Q: What does r2SCAN give for orthorhombic Bi2TaSbO8 (space group Immm) (remark: doubtful: it includes the strain energy of another functional's geometry)?
A: The energy of mixing from BiSbO4 and BiTaO4 in the Cmmm structure is 17.37 meV/atom.